* crystalline OsZn–amorphous HfSiO4 interface: DFT (r2SCAN) (remark: a learned potential made the glass) work function of the metal surface exposed by separating the interface 4.880 eV, rigid work of separation 0.735 J/m2
* crystalline VN–amorphous ZrO2 interface: DFT (r2SCAN) (remark: a learned potential made the glass) work function of the metal surface exposed by separating the interface 3.331 eV, rigid work of separation 2.074 J/m2